Computed values

a Si dangling bond (backed by two O and one Si) near the interface of SiO2 on Si0.75Ge0.25(110) strained to Si, 1.4 Å into the amorphous SiO2 from interface 1 / HSE06 (remark: one site in one model; this method missed its lab check) / +1/0 CTL relative to the Si0.75Ge0.25 VBM 0.35 eV
interstitial H near the interface of HfO2/SiO2 on Si0.75Ge0.25(001) strained to Si, 1.6 Å into the amorphous SiO2 from interface 1, the upper (001) face of Si0.75Ge0.25 against SiO2, bonded to 1 O at charge +1, bonded to 1 Si at charge -1 / HISS (remark: one site in one model; one charge is only metastable; a lower state of another sort isn't counted; the same calculation in HSE06 missed its lab check) / 0/-1 CTL relative to the Si0.75Ge0.25 VBM -1.18 eV
interstitial H near the interface of pseudomorphic Si on Si0.75Ge0.25(001), 8.2 Å into the Si0.75Ge0.25 from interface 1, bonded to 2 Si at charge +1, bonded to 1 Si at charge -1 / HSE06 (remark: one site in one model; this method missed its lab check) / +1/-1 CTL relative to the Si0.75Ge0.25 VBM 0.53 eV / (+1/-1) charge transition level below the CBM of Si0.75Ge0.25 0.48 eV / thermodynamic transition level ε(+1/-1) relative to the Si valence band maximum 0.69 eV / E_c − E(+1/-1), Si 0.29 eV